* triclinic Pb2(AsF6)(HF2)F2 (P-1, No. 2): r²SCAN+rVV10 mean Bader basin volume (Pb) 21.0 Å³, mean Bader basin volume (As) 5.0 Å³, mean Bader basin volume (H) 0.8 Å³, mean Bader basin volume (F) 13.7 Å³
* monoclinic yttrium oxide hydroxide nitrate (Y4O(NO3)(OH)9) (P2_1, No. 4): DFT-r2SCAN mean Bader basin volume (N) 5.7 Å³, mean Bader basin volume (H) 2.3 Å³, mean Bader basin volume (Y) 12.4 Å³, mean Bader basin volume (O) 15.2 Å³
* tetragonal Rb5Fe3O6 (I-42d, No. 122): r²SCAN+U mean Bader basin volume (Rb) 25.5 Å³, mean Bader basin volume (Fe) 14.1 Å³, mean Bader basin volume (O) 17.9 Å³
* tetragonal Ta6FeRu (I4/mmm, No. 139): DFT-r2SCAN mean Bader basin volume (Ta) 16.5 Å³, mean Bader basin volume (Fe) 14.4 Å³, mean Bader basin volume (Ru) 19.5 Å³